Calculated properties

compound; symmetry; functional; average volume per atom [Å^3/atom]
MgScPt; Cmcm; MACE-MPA-0 (machine-learned potential); 18.8